Calculations on the UBi2O6 (11-20) surface [P-3m1] (5.8 Å film) with DFT-HSE06 yield a calculated smallest valence-to-conduction band gap at the same k-point of 3.624 eV.